Computed values

We ran DFT-PBEsol on Pca2₁ ZrO2 with 12.5% Ti on the cation sites ((111) film, in-plane biaxial strain -2%, a single quasi-random Zr28Ti4O64 configuration) (remark: not checked against measurements) and found that its calculated bandgap (counting any defect levels) is 3.0 eV.